Calculated properties

La on Hf's site in a stack of monoclinic HfO2(010) between TiN(001) electrodes, 8.3 Å from the electrode's outer plane at interface 1, in the monoclinic HfO2, at a site bonded to 7 O, 9.4×10¹³ per cm² by HSE06 (remark: one site in one model; a hybrid's energy for a metal is a doubtful reference; not checked against measurements) -> defect formation energy at the Fermi energy of the electrode relative to double-hcp lanthanum and hcp hafnium 0.43 eV
S/Mo(110) (single adatom) by r2SCAN+rVV10 (remark: this method missed its lab check on barriers) -> E_a for hopping along the fast-diffusion direction 0.716 eV
β-Si3N4 (0001) with surface densities of 6.0 nm⁻² for NH2 and 6.0 nm⁻² for NH, C atom (in C5H7O2, which has no bond to the surface; bonded to H and 2 C) of reacted acetylacetone (enol) (split into C5H7O2 (with no bond to the surface) and H (on N)), coverage 0.67 per nm² by PBEsol ΔSCF on r2SCAN+rVV10 geometries (remark: its lab check passed, but had no case like this; other products may be lower) -> C 1s XPS binding energy referred to the vacuum level of the surface before adsorption and calibrated to a single measured peak 287.77 eV
the Σ11 (77-1)/(-5-57)[1-10] asymmetric tilt grain boundary in fcc Ag by LAK + Landauer transport (remark: the same calculation in r2SCAN missed its lab check; a lower structure may exist) -> RA product 0.168 fΩ m², mean reflection coefficient for electrons arriving from the (77-1) grain 14.8 %, mean reflection coefficient for electrons arriving from the (-5-57) grain 11.1 %, ballistic Landauer conductance per unit area 0.7716 ×10¹⁵ S/m²